Simulation summary

Q: What does LDA give for SrCa3Cu4 (No. 156) (uniaxial strain ε = -2% along [1-100])?
A: The density of states within about 0.2 eV of the Fermi level is 0.533 states/eV per atom.

Task: estimate the TASK result for Pd3Au3In2 (No. 47) (remark: doubtful: the k-mesh, or the interpolation on it, may be too coarse).
Answer: density of states within about 0.2 eV of the Fermi level 0.336 states/eV per atom

Q: What does HSE12 give for Cu4Si (No. 87)?
A: The density of states within about 0.2 eV of the Fermi level is 0.161 states/eV per atom.

Q: What does mBEEF give for Sn2SiGe2 (No. 8)?
A: The density of states within about 0.2 eV of the Fermi level is 0.019 states/eV per atom.

Task: estimate the HSE06 result for Ca3CuN2O (No. 123) (uniaxial ε_[001] = +3%, ε⊥ = 0).
Answer: density of states within about 0.2 eV of the Fermi level 0.385 states/eV per atom, energy relative to the unstrained cell 8.807 meV/atom and uniaxial stress, positive in tension 5.917 GPa

Task: estimate the GW (G0W0@PBE) result for iron (Fe) (No. 225) (uniaxial ε_[111] = +1.5%, ε⊥ = 0) (remark: doubtful: the k-mesh, or the interpolation on it, may be too coarse).
Answer: density of states within about 0.2 eV of the Fermi level 1.597 states/eV per atom

Task: estimate the r2SCAN result for TiPd2 (I4/mmm) (at 10 GPa).
Answer: density of states within about 0.2 eV of the Fermi level 0.617 states/eV per atom and mean Fermi velocity 3.547 10⁵ m/s

Q: What does HSE06 give for InAu2Sb (P4/mmm) (+1% uniaxial strain along [100], other dimensions held)?
A: The density of states within about 0.2 eV of the Fermi level is 0.339 states/eV per atom and the mean Fermi velocity is 11.83 10⁵ m/s.

Q: What does LDA give for Al2NiAg3 (No. 12)?
A: The density of states within about 0.2 eV of the Fermi level is 0.341 states/eV per atom.

Q: What does r2SCAN give for Pd2Co3Pt2Ni (No. 119) ((100) biaxial strain, ε = +1.5%) (remark: doubtful: the cells may differ in a second way, such as a distortion that only some of them made, so their differences needn't come from the stated change)?
A: The density of states within about 0.2 eV of the Fermi level is 0.903 states/eV per atom.

Q: What does r2SCAN give for MnFe3Pb4 (No. 146)?
A: The density of states within about 0.2 eV of the Fermi level is 0.649 states/eV per atom, the spin polarisation near the Fermi level is -38.57 % and the largest spin moment on one atom is 3.804 μB.

Q: What does PBEsol give for NbMoCN (No. 156)?
A: The density of states within about 0.2 eV of the Fermi level is 0.399 states/eV per atom.

Q: What does r2SCAN give for Fe2Cu4SeS3 (No. 8) (in the unit cell of Fe2Pd4SeS3)?
A: The density of states within about 0.2 eV of the Fermi level is 0.483 states/eV per atom.

Q: What does LDA give for γ-titanium aluminide (uniaxial strain ε = +1.5% along [110])?
A: The density of states within about 0.2 eV of the Fermi level is 0.916 states/eV per atom, the mean Fermi velocity is 3.658 10⁵ m/s, the energy relative to the unstrained cell is 1.135 meV/atom and the uniaxial stress, positive in tension is 1.698 GPa.

Q: What does PBEsol+SOC give for TiTaCr4 (No. 216)?
A: The density of states within about 0.2 eV of the Fermi level is 0.653 states/eV per atom.

Q: What does PBEsol give for W2CoPt2Si4 (No. 156)?
A: The density of states within about 0.2 eV of the Fermi level is 0.500 states/eV per atom.